First-principles data

| compound | space group | method | remark | bulk modulus [GPa] |
|---|---|---|---|---|
| rhombohedral IrFe₃Sc₂ | R-3m, No. 166 | r2SCAN | doubtful | 144 |
| SiGe3S4Se4 | P1 | PBEsol | - | 21 |
| monoclinic ZnMg₃Si₄O₁₂ | C2, No. 5 | PBEsol | - | 105 |
| MgAg2SnS4 | I-4 | PBEsol | - | 61 |
| tetragonal MgGeN₂ (magnesium germanium nitride) | I-42d, No. 122 | PET-OMat-S (machine-learned potential) | - | 144 |
| rhombohedral MgCaSe₂ | R-3m, No. 166 | PET-OMat-S+D3(BJ) (machine-learned potential) | - | 58 |
| tetragonal TaHf₂C₂N | I4mm, No. 107 | PBEsol | - | 289 |
| orthorhombic Pt₄TaHf | Pmmm, No. 47 | r2SCAN | - | 239 |
| monoclinic Cd₄Zn₂Te₅Se | Cm, No. 8 | Stillinger-Weber (force field) | - | 48 |
| orthorhombic Ga₄InSb₃Te₃ | Pmm2, No. 25 | PET-OMat-S (machine-learned potential) | - | 27 |
| tetragonal CuK₄CsO₂S | P4/mmm, No. 123 | PBEsol | - | 27 |
| NbPt2Ge3 | Pm | PBEsol | - | 150 |